First-principles data

MEAM (force field) run on Y (yttrium) [Im-3m], at 6 GPa finished: enthalpy relative to the hcp structure = 126.8 meV/atom